First-principles data

Pt9NbZr2 in P4/mmm, #123, neutral antisite Nb on the Pt sublattice (site 2 of 4), 24-atom cell
functional: DFT-HSE06
electronic density of states near the Fermi level (within about 0.4 eV): 0.375 states/eV per atom